trigonal BaAlSiH (P3m1), Ti<sub>Al</sub>, under +0.5% of biaxial strain in the (0001) plane (on the ordered crystal's own axes), 1 in 9 by LAK (remark: doubtful: it includes the strain energy of another functional's geometry) → ΔE<sub>sub</sub> 1.23 eV